calcium copper gallium silicide Ca₂Cu₃Ga₄Si [P4̄m2] / r2SCAN meta-GGA / spectral width of the hyperbolic regime: 0.00 eV / avg. Im ε_inter for λ from 800 to 2500 nm: 35
Li₂Sr₂AsP [P6̄m2] / HSE06 hybrid DFT / computed E_gap: 1.97 eV
YZn2Ge [P4/mmm] / r2SCAN meta-GGA / plasma frequency: 6.20 eV / root-mean-square Fermi velocity: 10.2 ×10⁵ m/s / bulk resistivity × electron mean free path: 13.4 ×10⁻¹⁶ Ω m² / lowest plasma frequency ω_p: 5.91 eV / largest principal plasma frequency: 6.34 eV / ρ × λ (best axis): 12.8 ×10⁻¹⁶ Ω m²
CaCuScTe₂S [Cmcm] / r2SCAN meta-GGA / number of electrons in occupied 3d states per Cu atom: 9.8 / occupied Cu 3d band center relative to the valence band maximum: -2.57 eV / number of electrons in occupied 3d states per Sc atom: 1.7 / occupied Sc 3d band center relative to the valence band maximum: -2.88 eV / number of electrons in occupied 5s states per Te atom: 1.8 / occupied Te 5s band center relative to the valence band maximum: -11.27 eV
RuPtGa2 [P4/mmm] / r2SCAN meta-GGA / incompressibility: 214 GPa
La₃Mg₃IrPd₂ intermetallic [P6̄2m] / r2SCAN meta-GGA / interband imaginary permittivity ε″ at 0.5 eV: 79 / interband imaginary permittivity ε″ at 0.75 eV: 51 / interband imaginary permittivity ε″ at 1 eV: 45 / interband imaginary permittivity ε″ at 1.25 eV: 27 / interband imaginary permittivity ε″ at 1.5 eV: 20 / interband imaginary permittivity ε″ at 2 eV: 12
La₂B₃Br [P6̄m2] / r2SCAN meta-GGA / optical reflectivity R at 450 nm: 41 % / optical reflectivity R at 550 nm: 38 % / optical reflectivity R at 633 nm: 41 % / optical reflectivity R at 650 nm: 40 %
C₁₆H₁₄N₄O₄ [P2₁/c] / r2SCAN+rVV10 / average C Bader charge: 0.48 e / average H Bader charge: 0.19 e / average O Bader charge: -1.25 e / average N Bader charge: -1.34 e
PuGa₂ intermetallic [P6/mmm] / r2SCAN meta-GGA / nearest-neighbour Ga–Ga distance: 2.43 Å / NN Pu–Ga separation: 3.24 Å
Ti4CuSnN2 [P-6m2] / r2SCAN meta-GGA / optical reflectivity R at 450 nm: 53 % / optical reflectivity R at 550 nm: 54 % / optical reflectivity R at 633 nm: 50 % / optical reflectivity R at 650 nm: 50 %
manganese iron chloride MnFeCl₆ [C2/m] / r2SCAN+U+rVV10 / m(Mn): -3.76 Bohr magnetons / m(Fe): 3.99 Bohr magnetons
BaMn(PO4)2 [P-3] / r2SCAN+U / elastic modulus c11: 146 GPa / elastic modulus c12: 16.6 GPa / elastic modulus c13: 40.8 GPa / elastic modulus c33: 92.1 GPa / elastic modulus c44: 50.5 GPa / elastic modulus c14: 3.3 GPa
Sc₄CoZn₃ intermetallic [P4/mmm] / r2SCAN+SOC / orbital magnetic moment of cobalt with spins along c: 0.044 Bohr magnetons / Co orbital magnetic moment (spin quantization axis along a): 0.047 Bohr magnetons
barium iron ruthenium arsenide BaFeRuAs₂ [I4̄m2] / r2SCAN meta-GGA / average Ba Bader charge: 1.31 e / average Fe Bader charge: 0.54 e / average Ru Bader charge: -0.23 e / average As Bader charge: -0.81 e
C₂₀H₁₅N₃O [P1̄] / r2SCAN+rVV10 shifted to the HSE06 gap / refractive index (589 nm, 49° from c): 1.72 / index of refraction at 9° to the b-axis for a wavelength of 589 nm: 1.93 / RI at 589 nm (vibration direction 31° from a): 2.08
BaLa2Co [P-3m1] / r2SCAN meta-GGA / incompressibility: 21 GPa
C₆H₁₈I₄N₂Pb [P2₁/c] / r2SCAN+rVV10 / average QTAIM atomic volume of N: 13.2 Å³ / average QTAIM atomic volume of H: 5.7 Å³ / average QTAIM atomic volume of Pb: 26.6 Å³ / average QTAIM atomic volume of C: 8.2 Å³ / average QTAIM atomic volume of I: 52.9 Å³
ScNb2Ga2 [P4/mbm] / r2SCAN meta-GGA / shear modulus: 90.7 GPa / Young's modulus of elasticity: 224 GPa / Poisson ratio: 0.23 / crystal density: 6.98 g/cm^3 / B: 140 GPa / universal anisotropy factor A_U: 0.38
magnesium cadmium oxide Mg₅CdO₆ [C2/m] / r2SCAN meta-GGA / average Mg Bader charge: 1.75 e / average Cd Bader charge: 1.20 e / average O Bader charge: -1.66 e
ordered ScGa₀.₈Al₀.₂ [P4/mmm] / r2SCAN meta-GGA / average QTAIM atomic volume of Sc: 12.3 Å³ / average QTAIM atomic volume of Ga: 25.0 Å³ / average QTAIM atomic volume of Al: 25.4 Å³
SrPd2B2C [I4/mmm] / r2SCAN meta-GGA / magnitude of C_Q(Pd): 196 MHz / highest zero-field quadrupole resonance frequency of the Pd nuclei: 58.9 MHz / boron electric field gradient (V_zz): -1.97 ×10²¹ V/m² / η_Q(B): 0.00 / magnitude of C_Q(B): 1.93 MHz / highest zero-field quadrupole resonance frequency of the B nuclei: 0.965 MHz
V(PO4)F [P-1] / r2SCAN+U shifted to the HSE06 gap / long-wavelength refractive index: 1.94 / clamped-ion dielectric permittivity ε(∞): 3.75 / n(589 nm): 2.03 / optical birefringence (λ → ∞): 0.254 / birefringence value (Δn) at λ = 589 nm: 0.300 / V_d: 11
BaAg₂Au₂ intermetallic [I4/mmm] / r2SCAN meta-GGA / elastic modulus c11: 76.7 GPa / elastic modulus c12: 47.0 GPa / elastic modulus c13: 64.4 GPa / elastic modulus c33: 96.5 GPa / elastic modulus c44: 17.2 GPa / elastic modulus c66: 17.8 GPa
ScMg₅Pd₆ intermetallic [P2/m] / r2SCAN meta-GGA / ΔE_f: -0.76 eV per atom
radium gadolinium chloride RaGdCl₅ [C2/c] / r2SCAN+rVV10 / radium electric field gradient (V_zz): 7.36 ×10²¹ V/m² / η_Q(Ra): 0.70 / gadolinium electric field gradient (V_zz): -9.32 ×10²¹ V/m² / η_Q(Gd): 0.98 / magnitude of C_Q(Gd): 286 MHz / highest zero-field quadrupole resonance frequency of the Gd nuclei: 164 MHz
La2AgZn4Al3 [P-4m2] / r2SCAN meta-GGA / Fermi-level DOS projected onto La 5d orbitals (per eV per La atom): 0.84 / Fermi-level DOS projected onto La 4f orbitals (per eV per La atom): 0.073 / Fermi-level DOS projected onto Ag 4d orbitals (per eV per Ag atom): 0.057 / Fermi-level DOS projected onto Zn 3d orbitals (per eV per Zn atom): 0.011 / Fermi-level DOS projected onto Al 3p orbitals (per eV per Al atom): 0.35
ordered Mg₀.₅Cd₀.₅Se [P3m1] / r2SCAN+rVV10 / computed direct band gap: 1.64 eV
barium gallium silicide Ba₂Ga₇Si [P4̄m2] / r2SCAN meta-GGA / wavelength of the reflectance dip: 520 nm / reflectance at the dip: 58 %
Ta₇W intermetallic [R3̄m] / r2SCAN meta-GGA / ε_1 at 633 nm: -1.6 / Im(ε) at 633 nm: 9.8
Rb₃Au₂TlBi₂ intermetallic [Pm] / r2SCAN+rVV10 / NN Au–Bi separation: 2.73 Å / NN Au–Tl separation: 3.13 Å / NN Rb–Au separation: 3.46 Å / NN Rb–Bi separation: 3.63 Å
Pd8SbTe2 [C2/m] / r2SCAN meta-GGA / ε_1 at 633 nm: -4.1 / Im(ε) at 633 nm: 16
hafnium molybdenum boride Hf₂MoB₆ [P6/mmm] / r2SCAN meta-GGA / plasma frequency: 5.87 eV / root-mean-square Fermi velocity: 6.64 ×10⁵ m/s / bulk resistivity × electron mean free path: 9.97 ×10⁻¹⁶ Ω m² / lowest plasma frequency ω_p: 5.67 eV / largest principal plasma frequency: 5.96 eV / ρ × λ (best axis): 9.86 ×10⁻¹⁶ Ω m²